Computed values

Within revTPSS, neutral interstitial C (C<sub>i</sub>) in VTaN<sub>2</sub> in P-6m2 (36-atom cell, from the pure elements) (remark: doubtful: it includes the strain energy of another functional's geometry) is found to have a ΔE<sub>f</sub> of 5.8 eV. Within PET-MAD-S 1.6 (machine-learned potential), a neutral vacant Nb site (Va<sub>Nb</sub>) in A15 Nb<sub>3</sub>Si (32-atom cell, Nb-rich) is found to have a ΔE<sub>f</sub> of 1.8 eV. A neutral vacant N site (Va<sub>N</sub>) (next to 1 Ge and 2 Si) in ordered Ge<sub>1.5</sub>Si<sub>1.5</sub>N<sub>4</sub> in R3 (28-atom cell, from the pure elements) was studied in LDA (remark: doubtful: it includes the strain energy of another functional's geometry), where its ΔE<sub>f</sub> equals 4.7 eV. Within PBE+D3, a neutral vacant S site (Va<sub>S</sub>) (5-fold site) in MgLa<sub>4</sub>OS<sub>6</sub> in P6<sub>3</sub>mc (24-atom cell, from the pure elements) (remark: doubtful: it includes the strain energy of another functional's geometry) is found to have a ΔE<sub>f</sub> of 4.4 eV.